At the r2SCAN on r2SCAN+rVV10 geometries level, a surface Mo atom (bonded to 2 O and 10 Mo, and to C of the adsorbate; 0.9 Å below the adsorbate-free surface's top heavy atom) beside intact adsorbed hexafluoroacetylacetone (enol) on Mo(110) surface with a 1/2 ML (2×1) oxygen overlayer in threefold sites (θ = 0.89 nm⁻²) (remark: at best metastable, as a reacted form is lower) shows a Bader atomic charge q(Mo) in the electronic ground state of 0.80 e and a Bader charge on Mo in the core-hole state, including the charge of the hole of 0.33 e.

At the r2SCAN level, interstitial Mo (Mo_i) diffusion in NiSi [Pnma] (lattice parameters b < a < c) shows a Bader charge on Mo in the most stable configuration of 0.16 e, a Mo magnetic moment in the lowest-energy configuration of 0.0 μB, a relaxation volume in the lowest-energy state of 20.2 Å³, a shortest Mo–Si interatomic distance in the most stable configuration of 2.38 angstrom and a shortest Mo–Ni interatomic distance in the most stable configuration of 2.74 angstrom.

At the r2SCAN+rVV10 level, one Mo atom on a substrate-free 1T-SnS2 single layer with an isolated S vacancy in the upper atomic plane of S (relaxed adsorption configuration, approached from below) shows a Bader charge of Mo of 1.12 e, a Hirshfeld-partitioned spin magnetization on Mo of 1.58 μB, a total magnetisation of 2 μB, a shortest Mo-S distance of 2.28 angstrom and a shortest Mo-Sn distance of 2.68 angstrom.

At the r2SCAN level, a defect pair of Mo at the W position and a vacant Se site in 2H-WSe2 (2H polytype, at the measured lattice, charge 0, atom: Mo with 5 Se at 2.49 to 2.53 Å and 2 W at 3.09 Å, part of the defect) shows a ground-state q_Bader(Mo) of 0.88 e.